DFT results

* CuAu₂Zn₃ intermetallic (Cmmm): r²SCAN quadrupole coupling size (Au) 102 MHz, highest NQR line (Au) 51.2 MHz
* NaAu(IO₃)₄ (P1): r²SCAN quadrupole coupling size (Au) 187 MHz, highest NQR line (Au) 94.6 MHz